Computed values

A surface Ru atom (bonded to 9 Ru, and to C of the adsorbate; 0.1 Å above the adsorbate-free surface's top heavy atom) beside the adsorbed product of the step Cu(acac)2 → Cu(acac)* + acac* on clean Ru(0001) surface (surface concentration Γ = 0.99 nm⁻²) was studied in RPBE ΔSCF on r2SCAN+rVV10 geometries (remark: its lab check passed, but had no case like this; the product may have lower forms), where its core-level Ru 3d5/2 binding energy (from the Fermi level, calibrated to one measured line) equals 279.74 eV and its core-level Ru 3d5/2 binding-energy shift (relative to the substrate's own line) equals -0.25 eV.
Within r2SCAN ΔSCF on r2SCAN+rVV10 geometries, a surface Ru atom (bonded to H, 6 Al and 4 Ru, and to C of the adsorbate; 0.2 Å above the adsorbate-free surface's top heavy atom; one of 2 alike) beside intact adsorbed (benzene)(1,3-cyclohexadiene)ruthenium on clean (110) surface of RuAl (surface concentration Γ = 1.00 nm⁻²) (remark: its lab check passed, but had no case like this; partly dissociated, with a bond stretched by over 18%; its calibration, in a metal, may not carry over; at best metastable, as a reacted form is lower) is found to have a core-level Ru 3d5/2 binding energy (from the Fermi level, calibrated to one measured line) of 278.93 eV.